First-principles data

[r2SCAN on r2SCAN+rVV10 geometries] (101) surface of α-cristobalite SiO₂ with a single-silanol density of 4.9 nm⁻², O atom (in C4H10GaO3; bonded to 2 O) of the adsorbed product of the step O-GaEt2* + O3 → O-GaEt(OOOEt)* (earlier: GaEt3 binds at O-H and loses Et as C2H6), 0.61 nm⁻² coverage (remark: the product may have lower forms; less sure, as electrons probably drifted into a level that the hole pulls down): q_Bader(O) with the core hole (hole charge included) = 0.02 e, screening electrons gained by the adsorbate with the core hole (Bader count, which overstates charge transfer) = 0.15